Simulation summary

crystal & space group & method & remark & result \\
\hline
TiVCSi & P-3m1 & rVV10 & - & computed band gap 0.00 eV \\
NaLa$_2$TaS$_4$O$_2$ & P1 & MACE-MPA-0+D3(BJ) (machine-learned potential) & doubtful: the cell and its end members may not have kept one structure & energy of mixing from NaLa2TaO6 and NaLa2TaS6 in the R3 structure -51.86 meV/atom \\